DFT results

a-ZnSnO$_{3}$, reaction Zn-O + H2 → Zn-H + H-O of one molecule with one Zn-O bond, at one 1.99 Å bond picked as typical, with the attacked Zn bonded to 4 O, and the leaving O to 4 Zn at angles of 90°, 109° and 113° to the bond, with the molecule beside it, before it reacts | r2SCAN+rVV10 (remark: a learned potential made the glass) | distance from the attacked Zn to the leaving O: 2.02 Å | distance from the attacked Zn to the molecule's attacking H: 2.15 Å | distance from the molecule's attacking H to the transferred H: 0.76 Å | distance from the leaving O to the transferred H: 2.93 Å
a-InGaZnO$_{4}$, reaction Zn-O + H2 → Zn-H + H-O of one molecule with one Zn-O bond, at one 2.05 Å bond picked for a low transition state, with the attacked Zn bonded to 4 O, and the leaving O to 2 Ga and 2 Zn at angles of 99°, 113° and 126° to the bond, with the molecule beside it, before it reacts | r2SCAN+rVV10 (remark: a learned potential made the glass) | distance from the attacked Zn to the leaving O: 2.06 Å | distance from the attacked Zn to the molecule's attacking H: 2.46 Å | distance from the molecule's attacking H to the transferred H: 0.76 Å | distance from the leaving O to the transferred H: 3.31 Å